| crystal | functional | Sn-Cl bond distance to the departing ligand in the reactant complex [Å] | total Wiberg-Mayer bond order to the leaving ligand | relaxed bond stiffness (inverse compliance) of the bond being cleaved [N/m] | QTAIM charge of the leaving ligand in the reactant [e] | vertical bond dissociation energy, electronic energy only [kJ mol⁻¹] |
|---|---|---|---|---|---|---|
| gas-phase reaction SnCl3(NEtMe) → SnCl2(NEtMe) + Cl | PBE0-D3(BJ) | 2.322 | 0.79 | 218 | -0.56 | 356 |